HSE06 predicts that Rh6CuNiAl4 (space group I4/mmm) (-0.75% biaxial strain in the (100) plane) has a computed Eg of 0.00 eV.

r²SCAN+rVV10 gives FeC2N2S2 (space group C2/m, No. 12) (+1.5% uniaxial strain along [100], other dimensions held) (remark: not the ground state) a total magnetic moment per atom of 0.57 μ_B/atom.

GGA-PBEsol predicts that MgIn2Se4 (space group P-42m) has a frequency of the lowest Γ-point optical mode (negative values denote imaginary frequencies) of 52.80 cm-1, a directionally averaged lattice thermal conductivity κL at 300 K of 4.651 W/mK, an in-plane (⊥ c) lattice thermal conductivity at 300 K of 5.287 W/mK, a c-axis lattice thermal conductivity at 300 K of 3.380 W/mK and a κl,avg (300 K, no isotope scattering) of 4.728 W/mK.

GFN1-xTB (tight binding) gives ordered WS1.2Se0.8 (space group Cm, No. 8) (remark: doubtful: it relaxed to a cell whose proportions differ from the given one's by over 8%) an effective mass of electrons of 0.76 m₀.

HSE06 gives Sc4Au6CuAg (space group I4mm) a mean density of states in a window of roughly ±0.4 eV centred on EF of 0.278 states/eV per atom, a Hill-averaged shear modulus GH of 48.52 GPa, a Young's modulus E in the Hill approximation of 128.2 GPa, a maximum phonon frequency at Γ (simulation cell) of 245.5 cm-1, a VRH Poisson's ratio of 0.321 and a polycrystalline longitudinal sound velocity of 3.957 km/s.

rev-vdW-DF2 gives AgZnAlS3 (space group Cm, No. 8) a hole effective mass mh* harmonically averaged over directions of 1.205 m₀.

GGA-PBEsol gives ordered Nb0.5Ta0.5Mo2 (space group Cmmm, No. 65) a bulk resistivity at room temperature of 4.3 micro-ohm cm.

In experiments on unstrained BaMoO3 (cubic perovskite, Pm-3m), the density is 7.08 g/cm³ (theoretical density). r²SCAN gives cubic perovskite BaMoO3 (space group Pm-3m, No. 221) (-1% uniaxial strain along [001]) a calculated density of 7.115 g cm⁻³, a ⟨dNN⟩ of 2.179 angstrom, a distance from barium to the closest atom in its first coordination shell of 2.846 angstrom, a longest Ba bond length in the first coordination shell of 2.865 angstrom and an average strain perpendicular to the loading direction of 0.331 %.

evGW0@r²SCAN gives ordered PbS0.4Se0.6 (space group I4/mmm, No. 139) (+3% biaxial strain in the (001) plane) a computed Eg of 0.80 eV.

TM gives Rb2HfBr6 (space group I4/m, No. 87) (remark: doubtful) an average volume per atom of 32.5 Å3/atom.

vdW-DF2 predicts that LaZnGe (space group Imma, No. 74) has a mean density of states in a window of roughly ±0.2 eV centred on EF of 0.708 states/eV per atom.

Experimentally, CdO (cubic, Fm-3m) has a Debye temperature of 415 K. GGA-PBEsol predicts that zincblende cadmium oxide has a polycrystalline longitudinal sound velocity of 4.387 km/s, a polycrystalline transverse sound velocity of 1.548 km/s and an elastic Debye temperature θD of 206.7 K.

r²SCAN predicts that Li3H3P2 (space group Pm) has an enthalpy of formation of -0.40 eV/atom.

r²SCAN+D3(BJ) gives osmium tetroxide (space group I-42m, No. 121) (at 4 GPa) a frequency of the lowest Γ-point optical mode (negative values denote imaginary frequencies) of 161.4 cm-1.

optPBE-vdW gives LiTiRuSb (space group F-43m, No. 216) an enthalpy of formation of -0.53 eV/atom.

AM05 gives MgGeTe2 (space group R-3m) a computed direct gap Eg,dir of 1.238 eV.

r²SCAN predicts that YScAuAg (space group P4mm, No. 99) has an average volume per atom of 21.5 Å3/atom.

PET-OMAD-S (machine-learned potential) predicts that ZrV3C2N2 (space group Pmmm) (remark: without LO-TO splitting) has an ω_max(Γ) of 740 cm-1.

r²SCAN+rVV10 predicts that MgHgS2 (space group R3m) has an average volume per atom of 24.0 Å3/atom.

SevenNet-l3i5 (machine-learned potential) predicts that Au2SbCuIn2 (space group P-4m2) has an enthalpy of formation of -0.04 eV/atom.

LDA gives TiIr (space group Pmma, No. 51) a mean density of states in a window of roughly ±0.2 eV centred on EF of 0.856 states/eV per atom and an average vF of 4.155 10⁵ m/s.

r²SCAN gives Tl2CdSnTe3Se (space group Cm, No. 8) a mean density of states in a window of roughly ±0.2 eV centred on EF of 0.370 states/eV per atom.

PET-OMat-S (machine-learned potential) gives NiPdZn10 (space group C2/m, No. 12) a Hill-averaged shear modulus GH of 23.45 GPa, a Young's modulus E in the Hill approximation of 65.04 GPa, a VRH Poisson's ratio of 0.387, a polycrystalline longitudinal sound velocity of 3.981 km/s, a polycrystalline transverse sound velocity of 1.711 km/s and an elastic Debye temperature θD of 238.0 K.

HSE06 gives theta-manganese mononitride (space group I4/mmm, No. 139) (+3% uniaxial strain along [110], other dimensions held) a total magnetic moment per atom of 0.00 μ_B/atom.